First-principles data

Crystal, Space group, System, Theory, DOS near EF (about ±0.4 eV) [states/eV per atom]
ZrTi5Co4Si6, Amm2, -, BEEF-vdW, 0.799
Ga5Pd2Sr, "Immm, orthorhombic", "Ba atom occupying a Sr lattice site, on 1 of 4 sublattice sites", DFT-HSE06, 0.266
BiIn2Mg, "P4/mmm, tetragonal", "Tl atom occupying an In lattice site, on 1 of 16 sublattice sites", HSEsol, 0.372
Zn2ZrSc, "P4/mmm, tetragonal", -, DFT-PBEsol, 0.826
Ru2MgGe2, "I4/mmm, tetragonal", -, DFT-r2SCAN, 0.341
Cu3Pt, "R-3m, rhombohedral", "Zn atom occupying a Cu lattice site (site 2 of 4), doped with 16.7% zinc", OFR2, 0.363
Cu4PdY5, "P4/mmm, tetragonal", "neutral Y-site vacancy (site 3 of 3), 40 atoms per supercell", N12, 0.744
Y4Sb3S, "Cmmm, orthorhombic", "neutral Y self-interstitial, 32 atoms per supercell", DFT-r2SCAN, 0.352